First-principles data

HSE06 ΔSCF run on HfO2/SiO2/Si0.75Ge0.25(001) (channel strained to Si), Si atom (bonded to 2 O at 1.59 to 1.62 Å, 1 Ge at 2.37 Å and 1 Si at 2.37 Å; bonded to the added O; 0.4 Å into the Si0.75Ge0.25 from the Si0.75Ge0.25/SiO2 interface at the channel's upper face) at a Si dangling bond (backed by one Ge, one O and one Si) with added O (charge -1; 0.3 Å into the amorphous SiO2 from the Si0.75Ge0.25/SiO2 interface at the channel's upper face) in a stack (remark: atoms' shifts narrowly missed their lab check; one small model of the interface; the alloy is an ordered stand-in; the frozen core made Si's shifts 12% too large in test molecules) finished: core-level Si 2p binding-energy shift (relative to the same atom without the defect) = 0.20 eV
HSE06 ΔSCF run on Si3N4 on polar Al0.25Ga0.75N surfaces, Si atom (bonded to 2 N at 1.79 to 1.82 Å, 1 Si at 2.33 Å and 1 Ga at 2.40 Å; 1.1 Å from the defect's centre; 1.6 Å into the amorphous Si3N4 from the interface at the metal face (0001) of Al0.25Ga0.75N) at an N vacancy (charge -1; 1.2 Å into the amorphous Si3N4 from the interface at the metal face (0001) of Al0.25Ga0.75N) in a stack (remark: atoms' shifts narrowly missed their lab check; one small model of the interface; the frozen core made Si's shifts 12% too large in test molecules) finished: core-level Si 2p binding-energy shift (relative to the same atom without the defect) = -1.57 eV
r²SCAN ΔSCF on HSE06 geometries run on SiO2/Si(001) interface, Si atom (bonded to 3 Si at 2.33 to 2.38 Å and 1 Al at 2.41 Å; bonded to the added Al; 1.9 Å into the Si from the interface) at a Si dangling bond (backed by three Si, a model of the Pb1 centre) with Al in place of the Si (charge 0; 0.8 Å into the Si from the interface) in a stack (remark: atoms' shifts narrowly missed their lab check; one small model of the interface; the frozen core made Si's shifts 12% too large in test molecules) finished: core-level Si 2p binding-energy shift (relative to the same atom without the defect) = -0.33 eV
r²SCAN ΔSCF on HSE06 geometries run on amorphous Al2O3 on amorphous SiO2, Si atom (bonded to 4 O at 1.56 to 1.77 Å; 2.6 Å from the defect's centre; 3.9 Å into the amorphous SiO2 from the interface) at an O vacancy (charge +2; 4.8 Å into the amorphous SiO2 from the interface) in a stack (remark: atoms' shifts narrowly missed their lab check; one small model of the interface; atoms move off their sites; the frozen core made Si's shifts 12% too large in test molecules) finished: core-level Si 2p binding-energy shift (relative to the same atom without the defect) = 1.78 eV